First-principles data

[HSE06 on r2SCAN geometries] GaP in F-43m, As on Ga's site at the P core of the 90° Shockley partial, Burgers vector 1/6⟨112⟩, line along ⟨110⟩, glide plane (111), core structure: glide set, with the double-period reconstruction, one defect per 15.4 Å of line (remark: the same calculation in r2SCAN missed its lab check in Si): segregation energy to the dislocation for charge state 0, sign chosen so that positive means attraction = 1.39 eV
[PBEsol on r2SCAN geometries] Ti5Si3 in P63/mcm, vacancy-mediated antimony diffusion, initial configuration Sb on Ti site plus V(Ti), ground-state pair has Sb shifted to the Si site (remark: the same calculation in r2SCAN missed its lab check; an upper bound): diffusion activation energy at constant vacancy concentration = 1.99 eV
[RPBE ΔSCF on r2SCAN+rVV10 geometries] NH/TiN(111) (1 ML, bulk-continuation N sites), Al atom (bonded to 2 C and Cl, and to N of the surface) of intact adsorbed AlMe2Cl, coverage = 1.08/nm2 (remark: its lab check passed, but had no case like this; an idealized termination; its calibration, in a metal, may not carry over; a bond of the surface opens): BE(Al 2p3/2) relative to the Fermi edge with single-line experimental calibration = 72.99 eV
[PBEsol ΔSCF on r2SCAN+rVV10 geometries] α-cristobalite SiO2(101) with OSiMe3 and OH coverages of 2.4 and 2.4 nm⁻², C atom (in C4H8O; bonded to 2 H and 2 C; one of 2 alike) of reacted butanal (turned into C5H11O (with CH3 from the slab, on Si)), coverage = 0.61/nm2 (remark: not checked against measurements; one of several forms of this termination; other products may be lower): core-level C 1s binding-energy shift (relative to C bonded to 2 H and 2 C in gaseous butanal, a mean over 2 such atoms) = -1.37 eV
[DFT (r2SCAN)] wurtzite ZnS with 16.7% Mg on the cation sublattice, no applied stress, one SQS realization with cell contents Zn40Mg8S48 (remark: not checked against measurements): clamped static relative permittivity perpendicular to the c axis = 7.93, ε_33^S (static) = 8.42, in-plane optical dielectric constant (perpendicular to c) = 5.05, extraordinary component of the high-frequency dielectric tensor, E ∥ c = 5.15
[DFT (r2SCAN)] amorphous multicomponent oxide with In, Ga and Zn cations in a mole ratio of 2:3:1, O atom (bonded to 2 Ga and 1 Zn; 2.14 Å from the defect) at interstitial H (charge -1; as a hydroxyl; nearest metals Zn at 2.4 Å, Zn at 2.5 Å, In at 2.6 Å, Ga at 2.9 Å and Ga at 3.3 Å) (remark: such values missed their lab check; a learned potential made the glass; metals trap two of the electrons, and in HSE06 such forms are almost never as stable as charge +1; includes a lasting rearrangement of the glass): ¹⁷O quadrupolar coupling constant C_Q = 4.98 MHz, asymmetry parameter η of the electric field gradient tensor = 0.22
[r2SCAN ΔSCF on r2SCAN+rVV10 geometries] hydroxylated monoclinic HfO2(-111), with 2.3 terminal OH and 2.3 bridging OH per nm², F atom (bonded to Hf of the surface) of reacted SF4 (split into F3S (on O) and F (on Hf)), coverage 0.76 per nm² (remark: not checked against measurements; other products may be lower): core-level F 1s binding-energy shift relative to F bonded to S in gaseous SF4, a mean over 4 such atoms = -5.11 eV, F 1s CLS, initial-state component, relative to F bonded to S in SF4(g), 4-atom mean = -3.20 eV, core-hole screening (final-state) term of the F 1s shift relative to F bonded to S in gaseous SF4, a 4-atom average = -1.91 eV
[r2SCAN+rVV10] polar orthorhombic (Pca21) HfO2 with Al on 6.25% of the cation sites and Ta on 6.25% of the cation sites, (001) film, equibiaxial strain 0%, one SQS realization (Hf28Al2Ta2O64), lowest unconstrained path found for polarization switching in 32 f.u.: volume per cation at the transition state = 32.88 Å3, computed band gap (at the transition state) = 4.38 eV
[PBEsol ΔSCF on r2SCAN+rVV10 geometries] bare Ge(100) p(2×2) surface with tilted dimers, C atom (bonded to 3 H and C; one of 2 alike) of intact adsorbed Ru(EtCp)2, coverage = 0.78/nm2 (remark: not checked against measurements; partly dissociated, with a bond stretched by over 18%): core-level C 1s binding-energy shift (relative to C bonded to 3 H and C in gaseous Ru(EtCp)2) = -0.40 eV
[DFT (r2SCAN)] zinc-blende InP in F-43m, carbon-silicon pair (C_P–Si_In), charge 0, C3v symmetry, atom: the defect's Si, with 1 C and 3 P as neighbours (remark: further local modes may be missing): maximum eigenvalue of the atom's 3×3 on-site Hessian block (all other atoms frozen) = 15.9 eV/Å², middle eigenvalue of the on-site force-constant matrix with all other atoms held fixed = 10.4 eV/Å², self-force constant along the softest principal axis with the rest of the lattice frozen = 10.4 eV/Å²
[DFT (r2SCAN)] Os2Al3 in I4/mmm, suspended (110)-oriented film, 2.2 nm in thickness,, 10 atomic layers thick, [1-10] transport direction, T = 300 K (remark: not checked against measurements): width-normalized ballistic conductance = 14.3 G₀/nm, ballistic conductance normalised to cross-sectional area = 0.503 ×10¹⁵ S/m², ballistic conductance per unit area normalised by its bulk value = 0.902, relative conductivity σ/σ_bulk (constant-τ approximation, same τ for both) = 0.553
[DFT (r2SCAN)] diffusion of the pair of substitutional S and a vacancy on Si sites along the Σ11 (113)[1-10] symmetric tilt grain boundary in fluorite NiSi2 (remark: not checked against measurements): migration energy barrier in the [1-10] direction = 1.76 eV, migration energy barrier in the [33-2] direction = 2.98 eV, lowest activation energy for migration along the boundary minus that in the bulk = 0.20 eV, migration barrier in the easiest direction minus the bulk's, plus the segregation energy = -1.18 eV
[RPBE on rescaled r2SCAN geometries] Ru in P63/mmc, pair of substitutional magnesium (replacing ruthenium) and interstitial carbon atoms, 96 atoms in the defect-free supercell (remark: not checked against measurements; the interaction reaches far, so further shells and periodic images may matter): E_b of the most stable configuration found (E_b > 0 for attraction) = 0.289 eV
[ωB97M-V//r2SCAN+rVV10 with a CCSD(T) cluster correction] β-Si3N4(0001) surface with 6.0 NH2 and 6.0 NH groups per nm², etch step (*N)2(*NH)SiF + HCl(g) → (*N)2SiClF···*NH2 (HCl adding across the Si-N back bond (to *NH)), surface area of 1.50 nm² per cell (remark: not checked against measurements; a proton is already shared or passed in the adsorbed state): reactant adsorption energy before reaction (negative means binding) = -0.93 eV
[DD-r2SCAN] zinc-blende ZnSe, vacant zinc site, total magnetic moment 0 μB for q = 0 and 1 μB for q = -1, metastable configuration at q = -1 (remark: one vibration describes it poorly; from an extrapolated curve; such values missed their lab check): electron–phonon coupling strength (Huang–Rhys factor) in charge state 0, from the geometry of charge state -1 = 33
[PBEsol ΔSCF on r2SCAN geometries] hexagonal La2O3 in P-3m1, N on O's site next to Si on La's site, charge -2, on the O site with 6 La at 2.73 Å, atom: O with 1 Si at 1.76 Å and 3 La at 2.51 to 2.71 Å, 1.8 Å from the defect (remark: such values missed their lab check): O 1s BE shift referenced to the same crystallographic site in the pristine host = 0.25 eV, O 1s core-level binding energy shift relative to the average over O sites in the perfect crystal = 0.38 eV